Computed values

Compound, Symmetry, Functional, Result
CaInICl2, Cmc21, r²SCAN, average distance from I to its 2 nearest neighbors 3.165 Å
ScClIBr, C2, HSE06+D3, average distance from I to its 2 nearest neighbors 2.870 Å; average distance from Br to its 2 nearest neighbors 2.656 Å